r2SCAN+rVV10 gives the BCl3/CoSi2(111) adsorption system, bare substrate with Si-Co-Si trilayer termination (undissociated, 0.91 molecules/nm²) (remark: at best metastable, as a reacted form is lower in r2SCAN+rVV10) a deformation energy of the substrate of 0.10 eV, an E(adsorbate in adsorbed geometry) − E(relaxed free adsorbate) of 3.14 eV, a ΔE_int of the deformed adsorbate and slab of -3.90 eV, a non-local van der Waals contribution to the adsorption energy of -0.45 eV, an adsorption-induced change in zero-point energy of -0.03 eV and a highest harmonic wavenumber of the adsorbate of 562 cm^-1.